First-principles data

Be2Zn2Se3Te in R3m was studied in HSE, where its m_e* equals 0.18 mₑ. In₄AsN₂P in Cm was studied in LDA, where its ΔH_f equals -0.03 eV atom⁻¹. NiAlSb in F4̄3m was studied in PET-OMat-S (machine-learned potential), where its ΔH_f equals -0.33 eV atom⁻¹. Within HSEsol, Ti₃V₃Mo₂WCo₃ in Imm2 is found to have a near-Fermi-level density of states (DOS, window half-width ≈ 0.4 eV) of 0.407 states/eV per atom and an alloy formation enthalpy from the F4̄3m parent compounds TiVMoCo and TiVWCo of -0.704 meV/atom.